When initially bare bixbyite Y2O3(111), after adsorbing 0.5 HBr per nm² (1.94 nm² cell) is calculated with r²SCAN+rVV10 (remark: from a provisional projection), the mean ICOHP of the intact back bonds to Y before the modification (surface O bonded to 1 H of the added atoms) is -4.43 eV and the mean ICOHP of the intact back bonds to Y after the modification (surface O bonded to 1 H of the added atoms) is -2.72 eV.